First-principles data

PET-OMat-S (machine-learned potential) gives MgZrPdAl [F-43m] a shear modulus (VRH average) of 37.05 GPa, an E_Hill of 98.81 GPa, a single-crystal elastic constant C11 of 121.0 GPa, a single-crystal elastic constant C12 of 87.93 GPa, a single-crystal elastic constant C44 of 63.04 GPa and a Voigt-Reuss-Hill Poisson ratio ν_VRH of 0.334. MACE-MPA-0 (machine-learned potential) gives RhCu2Mg3 [P4/mmm] a shear modulus (VRH average) of 39.30 GPa, an E_Hill of 100.5 GPa, a single-crystal elastic constant C11 of 109.8 GPa, a single-crystal elastic constant C12 of 59.00 GPa, a single-crystal elastic constant C13 of 61.92 GPa and a single-crystal elastic constant C33 of 96.87 GPa. MACE-MPA-0+D3(BJ) (machine-learned potential) predicts that Lu2ScBiO6 [R3] has a shear modulus (VRH average) of 61.80 GPa, an E_Hill of 163.1 GPa, a single-crystal elastic constant C11 of 257.8 GPa, a single-crystal elastic constant C12 of 136.7 GPa, a single-crystal elastic constant C13 of 101.3 GPa and a single-crystal elastic constant C33 of 188.5 GPa. GGA-PBEsol predicts that LaAgO [P4/nmm] has a shear modulus (VRH average) of 23.95 GPa, an E_Hill of 64.16 GPa, a single-crystal elastic constant C11 of 113.4 GPa, a single-crystal elastic constant C12 of 47.03 GPa, a single-crystal elastic constant C13 of 46.27 GPa and a single-crystal elastic constant C33 of 94.92 GPa. SevenNet-l3i5+D3(BJ) (machine-learned potential) predicts that Sn4O2F2IBr [Cmm2] has a shear modulus (VRH average) of 14.87 GPa, an E_Hill of 38.37 GPa, a highest phonon frequency at q = 0 for the cell used in the calculation of 341.5 cm-1, a Voigt-Reuss-Hill Poisson ratio ν_VRH of 0.290, an aggregate compressional wave velocity V_P of 2.908 km s⁻¹ and a polycrystalline shear wave velocity of 1.581 km s⁻¹. PET-OMAD-S+D3(BJ) (machine-learned potential) gives SrCuInSe3 [P21/m] a shear modulus (VRH average) of 27.02 GPa, an E_Hill of 68.91 GPa, a Voigt-Reuss-Hill Poisson ratio ν_VRH of 0.275, an aggregate compressional wave velocity V_P of 3.771 km s⁻¹, a polycrystalline shear wave velocity of 2.099 km s⁻¹ and a Θ_D (elastic) of 245.8 K. PET-MAD-S 1.6 (machine-learned potential) predicts that La3LuSe4F4 [Imm2] has a shear modulus (VRH average) of 15.76 GPa, an E_Hill of 42.24 GPa, a highest phonon frequency at q = 0 for the cell used in the calculation of 423.0 cm-1, an alloy formation enthalpy from the Cmcm parent compounds LuSeF and LaSeF of 25.79 meV atom⁻¹, a Voigt-Reuss-Hill Poisson ratio ν_VRH of 0.340 and an aggregate compressional wave velocity V_P of 3.464 km s⁻¹. MACE-MPA-0 (machine-learned potential) gives SrCu2Al9 [P6/mmm] a shear modulus (VRH average) of 28.57 GPa, an E_Hill of 75.09 GPa, a single-crystal elastic constant C11 of 109.3 GPa, a single-crystal elastic constant C12 of 62.39 GPa, a single-crystal elastic constant C13 of 41.20 GPa and a single-crystal elastic constant C33 of 101.5 GPa. PET-OMAD-S (machine-learned potential) predicts that In4GaAs4Sb [I-4m2] has a shear modulus (VRH average) of 24.03 GPa, an E_Hill of 62.51 GPa, a single-crystal elastic constant C11 of 89.22 GPa, a single-crystal elastic constant C12 of 25.91 GPa, a single-crystal elastic constant C13 of 42.03 GPa and a single-crystal elastic constant C33 of 71.76 GPa. MACE-MPA-0 (machine-learned potential) predicts that Ti3Pd2Zn [P4mm] (remark: doubtful: it relaxed to a cell whose proportions differ from the given one's by over 8%) has a shear modulus (VRH average) of 45.46 GPa, an E_Hill of 122.6 GPa, a single-crystal elastic constant C11 of 180.0 GPa, a single-crystal elastic constant C12 of 104.3 GPa, a single-crystal elastic constant C13 of 123.7 GPa and a single-crystal elastic constant C33 of 153.1 GPa. PET-OMAD-S (machine-learned potential) gives Ta6CN2 [P312] a shear modulus (VRH average) of 133.7 GPa, an E_Hill of 343.1 GPa, a single-crystal elastic constant C11 of 426.6 GPa, a single-crystal elastic constant C12 of 169.0 GPa, a single-crystal elastic constant C13 of 189.2 GPa and a single-crystal elastic constant C33 of 426.9 GPa. PET-OMat-S (machine-learned potential) predicts that Pb3SiGe8 [P1] has a shear modulus (VRH average) of 26.46 GPa, an E_Hill of 66.88 GPa, a highest phonon frequency at q = 0 for the cell used in the calculation of 330.6 cm-1, an alloy formation enthalpy from the Imm2 parent compounds PbGe2 and SiGe2 of 20.76 meV atom⁻¹, a Voigt-Reuss-Hill Poisson ratio ν_VRH of 0.264 and an aggregate compressional wave velocity V_P of 3.679 km s⁻¹. rVV10 gives AgSe2O5 [C2/c] a shear modulus (VRH average) of 13.67 GPa, an E_Hill of 34.99 GPa and a Voigt-Reuss-Hill Poisson ratio ν_VRH of 0.280. PET-OMAD-S (machine-learned potential) gives CaO2 [C2/c] a shear modulus (VRH average) of 44.40 GPa, an E_Hill of 115.2 GPa, a highest phonon frequency at q = 0 for the cell used in the calculation of 878.0 cm-1, a Voigt-Reuss-Hill Poisson ratio ν_VRH of 0.297, an aggregate compressional wave velocity V_P of 6.925 km s⁻¹ and a polycrystalline shear wave velocity of 3.720 km s⁻¹. PET-MAD-S 1.6 (machine-learned potential) gives Cd6Te5Se [P31m] a shear modulus (VRH average) of 12.91 GPa, an E_Hill of 34.90 GPa, a highest phonon frequency at q = 0 for the cell used in the calculation of 168.7 cm-1, an alloy formation enthalpy from the P63mc parent compounds CdSe and CdTe of 4.949 meV atom⁻¹, a Voigt-Reuss-Hill Poisson ratio ν_VRH of 0.351 and an aggregate compressional wave velocity V_P of 3.160 km s⁻¹. PET-OMat-S (machine-learned potential) predicts that HfZr2VN4 [P2/m] has a shear modulus (VRH average) of 128.9 GPa, an E_Hill of 327.6 GPa, a Voigt-Reuss-Hill Poisson ratio ν_VRH of 0.271, an aggregate compressional wave velocity V_P of 6.907 km s⁻¹, a polycrystalline shear wave velocity of 3.873 km s⁻¹ and a Θ_D (elastic) of 571.8 K. PET-MAD-S 1.6 (machine-learned potential) predicts that Al5P2AsSb2 [R3m] has a shear modulus (VRH average) of 35.48 GPa, an E_Hill of 89.82 GPa, a single-crystal elastic constant C11 of 113.2 GPa, a single-crystal elastic constant C12 of 39.85 GPa, a single-crystal elastic constant C13 of 33.87 GPa and a single-crystal elastic constant C33 of 134.6 GPa. PET-OMAD-S (machine-learned potential) predicts that CaZn2Cu4 [I4/mmm] has a shear modulus (VRH average) of 36.65 GPa, an E_Hill of 97.15 GPa, a single-crystal elastic constant C11 of 143.3 GPa, a single-crystal elastic constant C12 of 81.62 GPa, a single-crystal elastic constant C13 of 51.37 GPa and a single-crystal elastic constant C33 of 178.6 GPa. GGA-PBEsol predicts that KAuS [Cmcm] has a shear modulus (VRH average) of 7.81 GPa, an E_Hill of 20.23 GPa, a Voigt-Reuss-Hill Poisson ratio ν_VRH of 0.295, an aggregate compressional wave velocity V_P of 2.207 km s⁻¹ and a polycrystalline shear wave velocity of 1.190 km s⁻¹. MACE-MPA-0 (machine-learned potential) predicts that Y2CuZnSb2O2 [P-4m2] has a shear modulus (VRH average) of 20.80 GPa, an E_Hill of 57.22 GPa, a single-crystal elastic constant C11 of 108.6 GPa, a single-crystal elastic constant C12 of 81.02 GPa, a single-crystal elastic constant C13 of 57.77 GPa and a single-crystal elastic constant C33 of 91.73 GPa. PET-MAD-S 1.6+D3(BJ) (machine-learned potential) predicts that LuIn2Ga2N5 [Imm2] has a shear modulus (VRH average) of 60.80 GPa, an E_Hill of 161.2 GPa, a Voigt-Reuss-Hill Poisson ratio ν_VRH of 0.326, an aggregate compressional wave velocity V_P of 5.649 km s⁻¹, a polycrystalline shear wave velocity of 2.871 km s⁻¹ and a Θ_D (elastic) of 399.1 K. PET-OMat-S (machine-learned potential) gives NbTiSi [Fmmm] a shear modulus (VRH average) of 88.33 GPa, an E_Hill of 223.7 GPa, a Voigt-Reuss-Hill Poisson ratio ν_VRH of 0.266, an aggregate compressional wave velocity V_P of 6.912 km s⁻¹, a polycrystalline shear wave velocity of 3.902 km s⁻¹ and a Θ_D (elastic) of 511.6 K. PET-OMAD-S (machine-learned potential) gives Al8Cu3Ir [P422] a shear modulus (VRH average) of 24.35 GPa, an E_Hill of 68.07 GPa, a highest phonon frequency at q = 0 for the cell used in the calculation of 332.1 cm-1, a Voigt-Reuss-Hill Poisson ratio ν_VRH of 0.398, an aggregate compressional wave velocity V_P of 5.055 km s⁻¹ and a polycrystalline shear wave velocity of 2.084 km s⁻¹. GGA-PBEsol gives Mg3Hg5S5Te3 [P3m1] a shear modulus (VRH average) of 13.52 GPa, an E_Hill of 37.13 GPa, a single-crystal elastic constant C11 of 69.70 GPa, a single-crystal elastic constant C12 of 40.53 GPa, a single-crystal elastic constant C13 of 35.84 GPa and a single-crystal elastic constant C33 of 75.23 GPa.